Simulation summary

SeTeW, 2D slab, bilayer, parallel stacking, Te above a hollow site; r2SCAN (remark: doubtful); ionization potential: 5.5 eV
InGaS2, sheet, two layers, turned 180°, S over a hollow; HSE06@PBE (remark: doubtful); ionization potential: 6.2 eV
BiSbSeTe₂, 2D slab, parallel bilayer, Te-on-Sb stacking; r²SCAN+rVV10 (remark: doubtful); ionization potential: 5.1 eV
O₂Sn, 2D slab; PBE+D3(BJ); ionization potential: 8.4 eV
SSeW, 2D slab; r2SCAN (remark: doubtful); ionization potential: 5.9 eV
SnTe₂Zn, 2D slab, 2L, θ = 180°, Te-over-hollow registry; PBEsol+D3 (remark: doubtful); ionization potential: 5.7 eV
PtSSe, 2D slab, parallel bilayer, Se-on-Se stacking; PBE+D3(BJ) (remark: doubtful); ionization potential: 5.7 eV
MoSeTe, 2D slab, bilayer, 180° twist, Te on top of Mo; HSE06 (remark: doubtful); ionization potential: 5.9 eV